{"formula": "diamond cubic Si", "sg": "Fd-3m", "case": "S on Si's site next to interstitial H, charge +1, C3v symmetry, local vibrational mode: the 2nd highest of 2, a bend or wag of H across its bond to Si, 2-fold degenerate", "xc": "r2SCAN meta-GGA", "harmonic frequency shift on replacing the defect's hydrogen with deuterium [cm^-1]": -225.4, "harmonic H/D frequency ratio with the defect's H replaced by D": 1.397}
{"formula": "4H-SiC", "case": "nitrogen interstitial paired with the nitrogen interstitial, 4H polytype, charge -2, Cs symmetry, local vibrational mode: the 2nd highest of 6 found about its light atoms, mainly a stretch of C-N", "xc": "r2SCAN meta-GGA", "remark": "further local modes may be missing", "¹⁴N → ¹⁵N isotope shift of the harmonic frequency with both defect N atoms substituted [cm^-1]": -19.7, "Δν_harm (¹²C→¹³C, one C at 1.44 Å from defect N) [cm^-1]": -17.5}
{"formula": "monoclinic HfO2", "sg": "P21/c", "case": "carbon atom occupying an oxygen lattice site paired with a magnesium atom occupying a hafnium lattice site, charge +2, at a 3-fold site of O, C1 symmetry, local vibrational mode: the 3rd highest of 3", "xc": "r2SCAN meta-GGA", "remark": "its lab check passed, but had no case like this; may lie within the host's longitudinal optical band", "Δω_harm (¹²C→¹³C at defect C) [cm^-1]": -6.9}
{"formula": "beta-Si3N4", "sg": "P63/m", "case": "carbon atom occupying a silicon lattice site paired with a hafnium atom occupying a silicon lattice site, charge 0, C1 but nearly Cs symmetry, local vibrational mode: the 2nd highest of 2", "xc": "r2SCAN meta-GGA", "remark": "may lie within the host's longitudinal optical band", "Δω_harm (¹²C→¹³C at defect C) [cm^-1]": -23.8}
{"formula": "wurtzite GaN", "case": "sulfur atom occupying a nitrogen lattice site paired with the hydrogen interstitial, charge 0, Cs symmetry, local vibrational mode: the 2nd highest of 3", "xc": "r2SCAN meta-GGA", "harmonic frequency shift on replacing the defect's hydrogen with deuterium [cm^-1]": -369.7, "harmonic H/D frequency ratio with the defect's H replaced by D": 1.371}